Computed values

triclinic Cu$_{10}$In$_5$B$_5$As$_2$S$_{18}$ (P1), mid pair
functional: PBEsol
interaction energy of the pair (negative for attraction): -0.318 eV

InGa7AsP7 (Pmm2), close pair
functional: SevenNet-l3i5 (machine-learned potential)
remark: doubtful: the cells may differ in a second way, such as a distortion that only some of them made, so their differences needn't come from the stated change
interaction energy of the pair (negative for attraction): 0.003 eV

monoclinic Co$_6$Al$_5$CdSi$_3$ (C2/m), near configuration
functional: HSE06
remark: doubtful: it includes the strain energy of another functional's geometry
interaction energy of the pair (negative for attraction): -0.268 eV

triclinic Cd$_5$CuZnSTe$_6$ (P1), mid pair
functional: mBEEF
remark: doubtful: it includes the strain energy of another functional's geometry
interaction energy of the pair (negative for attraction): -0.125 eV